| Compound | Symmetry | System | Theory | Remark | Formation energy E_f [eV] |
|---|---|---|---|---|---|
| Zr4CO | Pnc2 | neutral point defect v_C, 24-atom cell, μ_i = μ_i(pure element) | PBEsol | - | 1.82 |
| PtCaN | P42/mmc | neutral point defect v_Ca, 24-atom cell, μ_i = μ_i(pure element) | rSCAN | doubtful: it includes the strain energy of another functional's geometry | 3.85 |
| W14TaTi | Cmmm | neutral point defect He_i, 32-atom cell, μ_i = μ_i(pure element) | SevenNet-l3i5 (machine-learned potential) | - | 5.54 |
| InCoTiSe3 | P21/m | neutral In interstitial, 36-atom cell, from the pure elements | AM05 | doubtful: it includes the strain energy of another functional's geometry | 0.69 |
| PtAu2 | P-3m1 | neutral O interstitial, 27-atom cell, Pt-rich | rMS-RPBEl | doubtful: it includes the strain energy of another functional's geometry | 2.18 |
| V2WTaS8 | P-6m2 | neutral point defect S_V, 36-atom cell, μ_i = μ_i(pure element) | HSE06+D3(BJ) | doubtful: it includes the strain energy of another functional's geometry | 4.89 |
| Mg2La | P63/mmc | neutral Mg vacancy (site 1 of 2), 36-atom cell, La-rich | LDA | doubtful: it includes the strain energy of another functional's geometry | 1.19 |
| Mo2W5Ta | Pbam | neutral point defect W_Ta, 32-atom cell, μ_i = μ_i(pure element) | HSE06 | doubtful: it includes the strain energy of another functional's geometry | 0.52 |
| AlB5P5As | Pm | neutral point defect v_P (site 3 of 5), 24-atom cell, μ_i = μ_i(pure element) | SevenNet-l3i5 (machine-learned potential) | doubtful: the cell, or its vacuum, may be too small for this result | 3.58 |
| Pd6MoMg | P4/mmm | neutral point defect v_Pd (next to 2 Mg, 2 Mo and 8 Pd), 32-atom cell, μ_i = μ_i(pure element) | r²SCAN+SOC | doubtful: it includes the strain energy of another functional's geometry | 1.91 |
| KRb3H4 | Pm-3m | neutral point defect v_K, 32-atom cell, μ_i = μ_i(pure element) | PBEsol | - | 2.72 |
| ZnPtSr | P4/nmm | neutral point defect v_Sr, 24-atom cell, μ_i = μ_i(pure element) | HSE06 | doubtful: it includes the strain energy of another functional's geometry | 2.62 |
| BiBa2 | I4/mmm | neutral point defect v_Ba (8-fold site), Bi-rich environment, 30 atoms per supercell | HSE06 | doubtful: it includes the strain energy of another functional's geometry | -1.26 |
| V3Mo | Fm-3m | neutral Mo vacancy, 32-atom cell, V-rich | LDA | doubtful: it includes the strain energy of another functional's geometry | 3.77 |
| CaCuIn4 | P21/m | neutral Cu vacancy, 24-atom cell, from the pure elements | SevenNet-0 (machine-learned potential) | - | 0.16 |
| BiIn2Au2Sb | P-4m2 | neutral point defect v_In (site 2 of 2), 24-atom cell, μ_i = μ_i(pure element) | r2SCAN | - | 0.99 |
| RhIrBaO6 | P312 | neutral point defect Rh_i, 27-atom cell, μ_i = μ_i(pure element) | LDA | doubtful: it includes the strain energy of another functional's geometry | -1.30 |
| Ge7S2SeTe4 | Cm | neutral S vacancy (site 1 of 2), 42-atom cell, from the pure elements | rev-vdW-DF2 | doubtful: it includes the strain energy of another functional's geometry | 2.19 |
| Ta4Co7Ag | R-3m | neutral Co vacancy (next to 6 Co), 36-atom cell, from the pure elements | PBEsol | - | 2.28 |
| RuW3Ta4 | Pmmm | neutral point defect N_i, 32-atom cell, μ_i = μ_i(pure element) | SevenNet-l3i5 (machine-learned potential) | - | -0.66 |
| Zn8SSeTe6 | Pmm2 | neutral point defect v_Zn (next to 1 S, 1 Se and 2 Te), 32-atom cell, μ_i = μ_i(pure element) | r2SCAN | doubtful | 2.48 |
| InAu2PdCo | P3m1 | neutral point defect In_Au (11-fold site), 30-atom cell, μ_i = μ_i(pure element) | OFR2 | doubtful: it includes the strain energy of another functional's geometry | -0.09 |
| MgAgF4 | P21/c | neutral H interstitial, 24-atom cell, from the pure elements | LDA | doubtful: it includes the strain energy of another functional's geometry | -1.94 |
| IrMn3 | Pm-3m | neutral point defect C_i, Mn-rich environment, 32 atoms per supercell | r2SCAN | - | 0.02 |